Computed values

r²SCAN+rVV10 run on isolated Ti adatom on Au(111) under 1.5% biaxial compressive strain finished: distance to the nearest Au atom (at the easiest hop's saddle) = 2.55 Å, height above the clean surface's outermost atom (at the easiest hop's saddle) = 1.92 Å, Bader charge (at the easiest hop's saddle) = 1.21 e, magnitude of its Hirshfeld spin moment (at the easiest hop's saddle) = 1.86 μB
harmonic transition-state theory on RPBE//rev-vdW-DF2 run on dissociation of adsorbed NiCl2 into adsorbed NiCl and Cl on Ni/Si-terminated NiSi(111) with 7.8 preadsorbed Ni atoms per nm², supercell area of 1.16 nm² (remark: the barrier may be too high, as the path starts above the reactants' lowest state; the saddle has no imaginary mode on a rigid slab) finished: log10 of the backward rate constant in s⁻¹ (300 °C, per site at unit coverages) = 7.7, log10 of the reaction probability per collision from the gas (300 °C) = 0.0
r2SCAN meta-GGA run on amorphous Ga2O3, Ga atom (with a share of the trapped electrons; neighbours O at 1.80, 1.83, 1.85 and 1.88 Å; nearest metal Ga at 2.90 Å; 2.29 Å from the defect) at an O vacancy (charge 0; the missing O was bonded to 4 Ga; nearest metals Ga at 2.0 Å, Ga at 2.1 Å, Ga at 2.3 Å, Ga at 2.3 Å and Ga at 3.1 Å) (remark: such values missed their lab check; a learned potential made the glass) finished: quadrupole coupling C_Q of ⁷¹Ga = 14.4 MHz, field-gradient asymmetry η = 0.76
DD-PBE0 on HSE06 geometries run on MgO in Fm-3m, Au-on-Mg substitution, charge 0, spin 1/2, about D4h symmetry, nucleus: O with 5 Mg at 1.93 to 2.10 Å and 1 Au at 2.36 Å, 2.36 Å from the atom with the most spin, mean of 2 alike finished: isotropic ¹⁷O hyperfine coupling a = 11.6 MHz, axial ¹⁷O hyperfine coupling b (A∥ = a + 2b) = 1.32 MHz, quadrupole coupling eQVzz/h of ¹⁷O = 0.14 MHz, net spin on the atom (in its Voronoi cell) = -0.014 electrons
HSE06 + transition-state theory with a kT/h prefactor run on an O vacancy near the interface of orthorhombic Hf0.5Zr0.5O2(100) on amorphous Al2O3, 1.3 Å into the amorphous Al2O3 from interface 1, total charge 0, reaction: the O vacancy + H2 → 2 H on its cations (remark: one path at one site in one model; not checked against measurements) finished: log10 of the zero-point-corrected reverse rate per second (at 125 °C) = -14.6, log10 of the zero-point-corrected reverse rate per second (at 400 °C) = -3.1
r2SCAN meta-GGA run on diffusion of the pair of substitutional Ni and a vacancy on Cu sites along the (112)[1-10] symmetric tilt grain boundary in θ-CuAl2 (remark: not checked against measurements) finished: segregation energy from the same defect in bulk CuAl2 (negative if bound) = -1.00 eV
r²SCAN+rVV10 run on Y-P co-doped m-HfO2 (P21/c), 3.12 cat% Y and 3.12 cat% P, σ = 0, single SQS configuration, Hf30YPO64 finished: mean static permittivity (at fixed strain) = 17.0, lowest principal static permittivity (at fixed strain) = 14.6, middle principal static permittivity (at fixed strain) = 17.4, highest principal static permittivity (at fixed strain) = 19.1
transition-state theory with Eckart tunneling on ωB97M-V//ωB97X-D3(BJ) run on the gas-phase protolysis TiCp(OH)2Cl + H2O → TiCp(OH)3 + HCl (remark: this method missed its lab check on rates) finished: log10 of the rate constant in cm³ molecule⁻¹ s⁻¹ (100 °C, high-pressure limit) = -18.4, log10 of the rate constant in cm³ molecule⁻¹ s⁻¹ (200 °C, high-pressure limit) = -17.7, log10 of the rate constant in cm³ molecule⁻¹ s⁻¹ (300 °C, high-pressure limit) = -17.1, log10 of the rate constant in cm³ molecule⁻¹ s⁻¹ (400 °C, high-pressure limit) = -16.7
r²SCAN+rVV10 run on CoCp2 adsorbed on bare AlN(10-10), coverage 1.08 per nm², intact (remark: partly dissociated, with a bond stretched by over 18%; at best metastable, as a reacted form is lower in r2SCAN+rVV10) finished: deformation energy of the surface = 1.42 eV, deformation energy of the adsorbate = 5.15 eV, interaction energy of the deformed adsorbate and surface = -8.67 eV
PBE0-D3(BJ)/SMD//B3LYP-D4 run on oxidation reaction of Si(OH)3-GeH3 (cluster representation of SiGe) at its Si–Ge bond with the aqueous H2O2/F⁻ system, 3 additional explicit water molecules, 1 M preassociated etchant, stepwise oxidation (remark: this method missed its lab check; the change with temperature is unreliable; ωB97M-V's barriers for Ge and SiGe are far above those from measured etch rates) finished: log10 of the Eyring rate per bond in s⁻¹ (80 °C, 1 mol/L of preassociated etchant) = 4.9
PBEsol ΔSCF on r²SCAN+rVV10 geometries run on bare θ-TaN(0001), ending in Ta, C atom (in C3H7O; bonded to 3 H and C; one of 2 alike) of reacted iPrOH (split into C3H7O (on Ta) and H (on Ta)), surface coverage 1.12 nm⁻² (remark: not checked against measurements; the surface is metastable, as it has a lower form; other products may be lower) finished: core-level C 1s binding-energy shift (relative to C bonded to 3 H and C in gaseous iPrOH, a mean over 2 such atoms, after adding the adsorbate-free surface's work function) = -0.73 eV
PBEsol on r²SCAN+rVV10 geometries run on wurtzite Ga0.67Sc0.33N(0001) thin-film capacitor with its top and bottom Au(111) electrodes shorted together, film: 8 cation layers, single domain, alloy ordering: zigzag minority-cation chains, electrodes: FCC Au strained to film, interfaces: abrupt (remark: not checked against measurements) finished: out-of-plane electric field in the film (negative if it opposes the polarization) = -2.7 MV/cm
RPBE + harmonic transition-state theory on rescaled r²SCAN geometries and vibrations run on Ta2N in P-31m, He_i migration, in the (001) plane, along the fastest axis (remark: not checked against measurements; most of the impurity would be trapped at vacancies, so a measured diffusivity would be lower; reaching this path from the most stable site may cost more) finished: log10 of the diffusivity in m²/s (100 °C) = -9.4, log10 of the diffusivity in m²/s (400 °C) = -8.3, log10 of the diffusivity in m²/s (800 °C) = -7.8, activation energy of diffusion (Arrhenius slope at 400 °C) = 0.18 eV, log10 of the diffusion prefactor D0 in m²/s (400 °C) = -6.9
PBEsol ΔSCF on r²SCAN+rVV10 geometries run on (101) facet of SiO2 in the α-cristobalite phase capped with 4.9 OCH3 per nm², Cl atom (bonded to C of the surface) of reacted BCl3 (split into BCl2 (on O) and CH3Cl (with CH3 from the slab, with no bond to the surface)), surface coverage 0.61 nm⁻² (remark: not checked against measurements; other products may be lower) finished: core-level Cl 2p3/2 binding-energy shift (relative to Cl bonded to B in gaseous BCl3) = -2.17 eV
HSE06 hybrid DFT run on zinc-blende ZnS in F-43m, interstitial Mg, in the lowest form on its migration path (remark: a rival form or path lies close; not checked against measurements) finished: relaxation volume (charge +2, Fermi level at the valence band top) = 26.3 Å³, relaxation volume (charge +2, Fermi level at the conduction band bottom) = 46.6 Å³
rev-vdW-DF2 run on the reaction Rh(Me-amd)(CO)2* → Rh(CH3NC(CH3)NCH2)(CO)2* + H* on Rh(111), Me-amd: N,N'-dimethylacetamidinate (remark: this method missed its lab check; a ligand is bound by another atom than usual) finished: activation barrier from the adsorbed reactant = 0.70 eV
PBEsol on HSE06 geometries run on baddeleyite (ZrO2), Nb–F complex (Nb_Zr–F_i), charge -1, spin 1/2, about C1 symmetry, nucleus: Zr with 7 O at 2.05 to 2.30 Å, 3.38 Å from the atom with the most spin (remark: hardly checked against measurements for such a metal; the isotropic part is numerically unsure by about 3 MHz; the isotropic part lacks core polarization) finished: isotropic ⁹¹Zr hyperfine coupling a = -4.31 MHz
rev-vdW-DF2 with HSE06 band edges run on GaAl7N8 in Cm, interstitial Pd atom, ordered compound, μi set to the pure elements (remark: a lower state may be missing; not converged with the cell's size; not checked against measurements) finished: formation energy with Fermi level in mid gap = 7.03 eV, most stable charge with Fermi level in mid gap = 0.00 e
HSE06 hybrid DFT run on unsaturated bond on three-coordinate Si (nearest neighbors Ge, O and Si) near the boundary between SiO2 and the (001) face of Si0.5Ge0.5 strained to the lattice parameter of Si, 0.7 Å into the Si0.5Ge0.5 from interface 2, total charge 0, reaction: Si-H + H′2 → Si-H′ + HH′ (remark: one path at one site in one model; the products have a lower arrangement; this method missed its lab check) finished: reverse barrier = 1.47 eV
rev-vdW-DF2//r²SCAN+rVV10 run on Cl-covered Si0.5Ge0.5(100) surface (2×1, 1 Cl on each dimer atom), etch step (*Si)2(*SiCl)GeCl + HCl(g) → (*Si)(*SiCl)GeCl2 + *SiH (HCl breaking the Ge-Si back bond), Ge site with initial bond lengths Ge-Cl 2.16 Å and Ge-Si 2.40, 2.41, 2.46 Å, breaking the 2.41 Å bond, 1.22 nm² cell (remark: not checked against measurements; one random arrangement of the alloy) finished: adsorption energy before reaction (negative if bound) = -0.15 eV, reaction energy (from the separated reactants to the product) = 0.24 eV
r2SCAN meta-GGA run on α-Al2O3 in R-3c, Ge on Al's site next to La on Al's site, charge -1 finished: Bader charge of O (one atom 1.4 Å from the defect's centre) = -1.51 e, Bader charge of O (one atom 1.9 Å from the defect's centre) = -1.62 e, Bader charge of O (one atom 2.1 Å from the defect's centre) = -1.63 e, Bader charge of Al (one atom 2.4 Å from the defect's centre) = 2.52 e, Bader charge of O (one atom 2.5 Å from the defect's centre) = -1.67 e, Bader charge of O (mean over 2 atoms 2.8 Å from the defect's centre) = -1.60 e
HSE06 ΔSCF on r²SCAN+rVV10 geometries run on hydroxylated anatase TiO2(001) slab with 4.7 terminally bound OH per nm² of surface, surface Ti atom (bonded to 6 O; 1.4 Å below the adsorbate-free surface's top heavy atom) beside reacted XeF2 (split into Xe (with no bond to the surface) and 2 × F (on Ti)), surface coverage 0.78 nm⁻² (remark: its lab check passed, but had no case like this; the real surface's full reconstruction is left out; other products may be lower; less sure for a transition metal in a compound) finished: core-level Ti 2p3/2 binding-energy shift (relative to the substrate's own line) = -0.33 eV
r²SCAN ΔSCF run on zinc blende ZnSe in F-43m, Sn-on-Zn substitution, charge 0, atom: Zn with 4 Se at 2.44 to 2.46 Å, 4.1 Å from the defect (remark: such values missed their lab check, which had only other elements) finished: core-level Zn 2p binding-energy shift (relative to the perfect crystal) = 0.00 eV, initial-state part of the Zn 2p shift (relative to the perfect crystal) = 0.03 eV, final-state (screening) part of the Zn 2p shift (relative to the perfect crystal) = -0.03 eV
r²SCAN-D4//ωB97X-D3(BJ) run on gas-phase dissociation GaCl2(hfac) → GaCl(hfac) + Cl, hfac: hexafluoroacetylacetonato (remark: not checked against measurements) finished: bond dissociation energy at 0 K = 4.33 eV